4H-SiC, initial structure: P63mc, variant 2
functional: non-SCC DFTB (tight binding)
total energy with respect to the P63mc structure (form 1): 2.67 meV per atom

NaCl-type ZnTe
functional: RPBE
remark: doubtful: it includes the strain energy of another functional's geometry
total energy with respect to the P63mc structure (form 1): 332.6 meV per atom

sphalerite (ZnS)
functional: Stillinger-Weber (force field)
total energy with respect to the P63mc structure (form 1): 0.00 meV per atom

ZrC [P63mc], started as P63mc (form 2)
functional: GGA-PBEsol
total energy with respect to the P63mc structure (form 1): 10.09 meV per atom

hexagonal HgS [P63mc], initial structure: P63mc, variant 2
functional: WC
remark: doubtful: it includes the strain energy of another functional's geometry
total energy with respect to the P63mc structure (form 1): 0.18 meV per atom